Computed values

| formula | system | method | remark | excess stress per surface in the direction of the 5.06 Å cell edge (positive values tensile) [N/m] | surface excess stress per side of the slab, at right angles to the 5.06 Å cell axis (negative if compressive) [N/m] | magnitude of the excess shear stress per face along the 5.06 Å cell edge [N/m] |
|---|---|---|---|---|---|---|
| free-standing ZrO2 slab (parent phase: polar orthorhombic Pca21, orientation: (101), cation layers: 8) | polar axis c, 1×2 cell, with 3 × (F⁻ added on the positive face and O replaced by F on the negative face) per 74 Å² cell | r2SCAN+rVV10 | not checked against measurements; includes the effect of the field from its faces' net charge | 0.85 | 3.69 | 1.62 |